Simulation summary

According to rev-vdW-DF2, CH2C on the Al-terminated (110) surface of Al3Ti precovered with 10.7 C/nm² (simulation cell of 1.4 nm² in the surface plane) (remark: the surface itself rearranges; the layer rearranges into a lower form than its reference; the layer has a lower arrangement that the search missed; may include a further rebuilding of the surface) has a Δφ on adsorption of -0.24 eV and a highest harmonic vibrational frequency of the adsorbate of 2956 cm⁻¹.